## B2AsP (Pmc21), element: P
r2SCAN, initial state alone results
average P 2p3/2 binding energy in the initial-state approximation: 128.82 eV
span of 2p3/2 core-level energies over all phosphorus sites without final-state effects: 0.00 eV